Calculated properties

Y2Se3 (C2/m) / HSE06+SOC / n$_i$(900 K) 7.3e+14 cm^-3
Ca$_7$CuPt$_2$O$_{12}$ (C2, no. 5) / r2SCAN / formation energy per atom -2.35 eV per atom